DFT results

compound  system  functional  remark  result
gas-phase dissociative electron attachment e⁻ + ZnMe(OiPr) → ZnMe + OiPr⁻  -  CCSD(T)//ωB97X-D3(BJ)  not checked against measurements  thermochemical onset at 0 K 2.23 eV
B4 ZnO  Ge substitutional on Zn (Ge_Zn), q = +2, defect density 1×10²⁰ cm⁻³, without phonon-carrier scattering, orientational average  PBEsol (partly with r2SCAN force constants) + T-matrix and Boltzmann transport  the same calculation in r2SCAN missed its lab check on dopants that give free carriers; the defect's scattering is probably a little low  κ_L (300 K, defect IFC perturbation only) 36.5 W m⁻¹ K⁻¹
ZrO2 in the antipolar Pbca structure, dual-substituted on the cation sublattice with 6.25% Gd and 6.25% Ta  fully relaxed Zr28Gd2Ta2O64 supercell, one special quasi-random structure  HSE06 on r2SCAN+rVV10 geometries  not checked against measurements; 4f levels left out  E_HOMO − E_HOMO(polar Pca2_1 phase), anion-aligned -0.11 eV; E_CBM − E_CBM(polar Pca21 phase), aligned at the anions -0.16 eV
amorphous In-Ga-Zn-O (In:Ga:Zn = 1:1:4)  Zn atom (bonded to 4 O; 2.42 Å from the defect) at interstitial H (charge -1; as a hydroxyl; nearest metals Zn at 2.2 Å, Zn at 2.4 Å, Zn at 2.4 Å, Ga at 2.6 Å and In at 2.9 Å)  DFT-r2SCAN  not checked against measurements; a learned potential made the glass; it may ionize in a larger cell; metals trap two of the electrons, and in HSE06 such forms are almost never as stable as charge +1; without the cell's charged background, about 0.2 eV higher per unit of positive charge; with the core hole its sign may differ  Zn 1s XPS binding energy shift (initial-state approximation) referenced to the mean of all Zn sites in the defect-free film 0.18 eV; Zn 1s binding energy shift in the initial-state approximation, relative to the same atom without the defect -0.26 eV
otherwise H-terminated 4H-SiC(0001) with bilayer steps  reaction SiCl4(g) → SiCl3* + Cl* (dissociative adsorption) at two neighbouring atoms of a step's edge (bare C and bare C), 2.62 nm² slab cell  transition-state theory on HSE06-D3(BJ)//r2SCAN+rVV10  r2SCAN+rVV10 missed its lab check on barriers; a spin crossing wasn't calculated  lg(r/s⁻¹) per free surface site, gas → TS, 1 Torr, 1100 °C -2.6; lg(r/s⁻¹) per free surface site, gas → TS, 1 Torr, 1350 °C -1.9; lg(r/s⁻¹) per free surface site, gas → TS, 1 Torr, 1600 °C -1.4; log k (base 10, s⁻¹) referenced to the adsorbed state, T = 1100 °C 6.0; log k (base 10, s⁻¹) referenced to the adsorbed state, T = 1350 °C 6.8; log k (base 10, s⁻¹) referenced to the adsorbed state, T = 1600 °C 7.4
reaction of SiF2(SiH3)2 with HOCl in water to give HCl and SiF2(SiH3)(OSiH3)  pure water as a continuum only, non-dissociated solutes at 1 mol/L  ωB97M-V/SMD//B3LYP-D4  checked against only a few measurements  Gibbs free energy of reaction at 25 °C -464.9 kJ mol⁻¹; electronic reaction energy -470.5 kJ mol⁻¹
rutile GeO2  Cl substitutional on O (Cl_O), charge state +1  DFT-HSE06  rough, as an atom is too loosely held to be harmonic  Cl–Ge stretching force constant for the nearest Ge atom 9.7 eV/Å²; k_stretch(Cl–Ge) for the 2nd–3rd closest Ge atoms to Cl 10.7 eV/Å²
gaseous Ir(OAc)3  name: tris(acetato)iridium  PBE0-D3(BJ)//ωB97X-D3(BJ)  not checked against measurements  ionisation energy (vertical) 7.93 eV; adiabatic IE 7.73 eV; adiabatic electron affinity EA_ad 1.25 eV; vertical electron detachment energy of the anion 2.90 eV
initially bare Ge(100), with buckled dimers (p(2×2)), after adsorbing 7.8 Br per nm²  1.28 nm² cell  r2SCAN+rVV10  a rebuilt layer, which a real surface needn't reach; from a provisional projection  mean Br-Ge ICOHP for added Br bonded to 1 Ge -5.72 eV; average covalent bond order ICOBI between Br and Ge for newly added Br bonded to 1 Ge 0.91
gas-phase reaction Hf(N(CH3)2)4 + Si(NH2)4 → Hf(NHSi(NH2)3)(N(CH3)2)3 + HN(CH3)2  second reactant: a molecular model of an amino group; surface modeled: silicon nitride  PBE0-D3(BJ)//ωB97X-D3(BJ)  not checked against measurements; another of the model's groups binds in the highest saddle, which may lie too low  enthalpic barrier at 298 K from infinitely separated reactants along the singlet reaction path -33.0 kJ mol⁻¹
thermally activated molybdenum ALD on (110)-oriented Mo with (η5-C5H5)Mo(CO)3H in the first half-cycle and H2O2 in the second  doses: 10 Pa for 2 s then 100 Pa for 10 s, with 5 s purges  a mean-field microkinetic model on optB88-vdW//rev-vdW-DF2 (worse than guessing on published processes)  this model missed its lab check; the model has no sink for the precursor's carbon, so any that stays limits growth; saturation is unsure, as dense layers rebuild the surface; no growth of Mo, with solid MoO2 favoured; that may be false, as this functional puts deposition too far uphill  net Mo deposition per ALD cycle at 100 °C 0.00 atoms/nm²; net Mo deposition per ALD cycle at 200 °C 0.00 atoms/nm²
H/Ni(111) with 28.9 H atoms nm⁻² adsorbed on the originally clean surface  reaction 1/2 H2(g) → H(surface), lateral cell area of 0.62 nm²  RPBE//r2SCAN+rVV10  r2SCAN+rVV10 missed its lab check; its electronic state is in doubt  average ΔE of reaction over the coverage range from zero to the present coverage -0.13 eV; mean energy change of the reaction on going from 19.2 nm⁻² to this coverage 0.25 eV